Simulation summary

Br2ClCsPb in No. 123 was studied in LDA, where its transverse speed of sound in a polycrystal equals 1.427 km/s and its elastic Debye temperature equals 142.9 K.
Within MACE-MPA-0 (machine-learned potential), ordered Ba0.5Sr0.5CdAs2O7 in No. 1 is found to have a transverse speed of sound in a polycrystal of 2.323 km/s and an elastic Debye temperature of 313.3 K.
Within MACE-MPA-0+D3(BJ) (machine-learned potential), YSc7In4N12 in I4mm is found to have a transverse speed of sound in a polycrystal of 4.646 km/s and an elastic Debye temperature of 668.4 K.
Ni3Tc in No. 221 was studied in MACE-MPA-0 (machine-learned potential), where its transverse speed of sound in a polycrystal equals 2.719 km/s and its elastic Debye temperature equals 397.5 K.
Within MACE-MPA-0 (machine-learned potential), CoIrPdNi5Si8 in Pm is found to have a transverse speed of sound in a polycrystal of 3.166 km/s and an elastic Debye temperature of 452.0 K.
Cs3P2Br4Cl5 in P1 was studied in SevenNet-0 (machine-learned potential), where its transverse speed of sound in a polycrystal equals 0.884 km/s and its elastic Debye temperature equals 88.45 K.
Within GGA-PBE, CdMgO6Zn4 in No. 8 is found to have a transverse speed of sound in a polycrystal of 2.628 km/s and an elastic Debye temperature of 374.9 K.
Within PET-OMat-S (machine-learned potential), ordered Hf0.5Ti0.5NbGe4 in No. 21 is found to have a transverse speed of sound in a polycrystal of 3.178 km/s and an elastic Debye temperature of 409.5 K.
Within LDA, ordered LiBr0.25Cl0.75 in No. 221 is found to have a transverse speed of sound in a polycrystal of 3.054 km/s and an elastic Debye temperature of 397.0 K.
CuAu-ordered Ga2AsP in P-4m2 was studied in PET-OMAD-S (machine-learned potential), where its transverse speed of sound in a polycrystal equals 2.937 km/s and its elastic Debye temperature equals 350.1 K.
Within GGA-PBEsol, AgBi2BrS3 in No. 11 is found to have a transverse speed of sound in a polycrystal of 1.641 km/s and an elastic Debye temperature of 192.4 K.
YInV2O8 in I-4 was studied in PET-MAD-S 1.6 (machine-learned potential), where its transverse speed of sound in a polycrystal equals 3.201 km/s and its elastic Debye temperature equals 476.0 K.
LaLu2O6Y in No. 6 was studied in GGA-PBEsol, where its transverse speed of sound in a polycrystal equals 2.329 km/s and its elastic Debye temperature equals 327.0 K.
Within SevenNet-0 (machine-learned potential), Ni2PtRh2Ru in No. 12 is found to have a transverse speed of sound in a polycrystal of 2.233 km/s and an elastic Debye temperature of 316.8 K.
Within GGA-PBE, LuO8Ta2Y in No. 3 is found to have a transverse speed of sound in a polycrystal of 2.322 km/s, an elastic Debye temperature of 330.8 K and a hole mass (harmonic mean over directions) of 1.796 m_e.
NS2Sc3 in No. 71 was studied in MACE-MPA-0 (machine-learned potential), where its transverse speed of sound in a polycrystal equals 4.301 km/s and its elastic Debye temperature equals 567.2 K.